With r2SCAN, we obtain for the titanium gold carbide Ti5Au2C3 in R-3m, #166 a λ_dip (reflectance) of 650 nm and a minimum reflectance of the dip of 46 %.
With r2SCAN, we obtain for ordered CuGa1.5Al0.5 in P-4m2, #115 a λ_dip (reflectance) of 620 nm and a minimum reflectance of the dip of 47 %.
With r2SCAN, we obtain for intermetallic La3PdPt2In3 in P-62m, #189 a λ_dip (reflectance) of 420 nm and a minimum reflectance of the dip of 41 %.
With r2SCAN+rVV10, we obtain for ScSe2S in Cmcm a λ_dip (reflectance) of 530 nm and a minimum reflectance of the dip of 43 %.
Calculations on the lanthanum tin nitride La2SnN in Cccm, #66 with r2SCAN+rVV10 yield a λ_dip (reflectance) of 470 nm and a minimum reflectance of the dip of 32 %.
With r2SCAN, we obtain for the chromium aluminum boride CrAlB in Cmcm, #63 a λ_dip (reflectance) of 450 nm and a minimum reflectance of the dip of 46 %.
With r2SCAN, we obtain for the lanthanum zinc gallium germanide LaZn2GaGe in P4/nmm, #129 a λ_dip (reflectance) of 490 nm and a minimum reflectance of the dip of 55 %.
Calculations on intermetallic Sr3MgPt3 in Cmcm, #63 with r2SCAN yield a λ_dip (reflectance) of 480 nm and a minimum reflectance of the dip of 33 %.
With r2SCAN, we obtain for NbAuAl in I4mm a λ_dip (reflectance) of 520 nm and a minimum reflectance of the dip of 50 %.
Calculations on intermetallic YFe4In in F-43m, #216 with r2SCAN yield a λ_dip (reflectance) of 700 nm and a minimum reflectance of the dip of 48 %.
With r2SCAN, we obtain for intermetallic Y5Rh2Pt2 in Cmce, #64 a λ_dip (reflectance) of 530 nm and a minimum reflectance of the dip of 48 %.
Calculations on the yttrium hafnium nitride YHf2N3 in P-3m1, #164 with r2SCAN yield a λ_dip (reflectance) of 420 nm and a minimum reflectance of the dip of 2 %.
With r2SCAN, we obtain for Cu2Si in P-62m a λ_dip (reflectance) of 610 nm and a minimum reflectance of the dip of 59 %.
Calculations on Ti3C2N in Immm with r2SCAN yield a λ_dip (reflectance) of 740 nm and a minimum reflectance of the dip of 33 %.
With r2SCAN, we obtain for Sr2ZnSbO6 in R-3, #148 a λ_dip (reflectance) of 540 nm and a minimum reflectance of the dip of 2 %.
With r2SCAN, we obtain for the barium magnesium iridium silicide BaMgIrSi in P4/nmm, #129 a λ_dip (reflectance) of 430 nm and a minimum reflectance of the dip of 30 %.
Calculations on BaLaGa4 in Immm with r2SCAN yield a λ_dip (reflectance) of 630 nm and a minimum reflectance of the dip of 40 %.
With r2SCAN, we obtain for intermetallic Hf2RuRh in Fm-3m, #225 a λ_dip (reflectance) of 450 nm and a minimum reflectance of the dip of 38 %.
With r2SCAN, we obtain for the lanthanum palladium germanide LaPd2Ge2 in I4/mmm, #139 a λ_dip (reflectance) of 400 nm and a minimum reflectance of the dip of 33 %.
With r2SCAN, we obtain for intermetallic Sr4Au3In in Pmm2, #25 a λ_dip (reflectance) of 410 nm and a minimum reflectance of the dip of 32 %.
Calculations on CsCl-type MgPd with r2SCAN yield a λ_dip (reflectance) of 410 nm and a minimum reflectance of the dip of 43 %.
With r2SCAN, we obtain for GdFe2B2 in I4/mmm a λ_dip (reflectance) of 510 nm and a minimum reflectance of the dip of 43 %.
Calculations on MgCuSn in F-43m with r2SCAN yield a λ_dip (reflectance) of 590 nm and a minimum reflectance of the dip of 8 %.
Calculations on intermetallic AuSn in Fm-3m, #225 with r2SCAN yield a λ_dip (reflectance) of 660 nm and a minimum reflectance of the dip of 77 %.